Simulation summary

| compound | case | method | remark | ΔM_spin of the FM slab upon adsorption [μB per molecule] |
|---|---|---|---|---|
| bare Ni(111) | ordered monolayer of the thiol C10H5F17S (R-SH → RS* + ½ H2, R = 1H,1H,2H,2H-perfluorodecyl), 3.21 molecules per nm², 1 per cell | r²SCAN+rVV10 on rev-vdW-DF2 geometries | not checked against measurements; uncertain by about 0.2 μB | -0.2 |